DFT results

tetragonal In$_{3}$AlTe$_{4}$ [I422] was studied in HISS (remark: doubtful: the cell and its end members may not have kept one structure), where its energy relative to the composition-weighted average of InTe and AlTe in their I4/mcm forms equals 98.98 meV atom⁻¹.